First-principles data

monoclinic Mo3Al8 in C2/m, #12, Mo 3d5/2 core level; HSE06 hybrid DFT; core-level binding energy referenced to the Fermi level: 226.03 eV